First-principles data

crystal, symmetry, method, calculated band gap [eV]
TaRhCo₄, #216, HSE, 0.00